Within rVV10, trigonal BiTeF (P3m1, no. 156) (remark: without LO-TO splitting) is found to have a top optical phonon of 165 cm⁻¹. monoclinic SnZnS2 (C2, no. 5) was studied in HSE06, where its calculated band gap equals 1.03 eV. Within MACE-MPA-0 (machine-learned potential), tetragonal AgLiAl2Se4 (I-4, no. 82) is found to have a shear modulus (Hill average) of 16.98 GPa, a Young's modulus (Hill average) of 44.82 GPa, an elastic constant C11 of 57.44 GPa, an elastic constant C12 of 31.24 GPa, an elastic constant C13 of 35.72 GPa and an elastic constant C33 of 52.28 GPa. Within PBEsol, Co2Ni2Ga3Hg (Fmmm) is found to have a net moment of 0.18 μB per atom.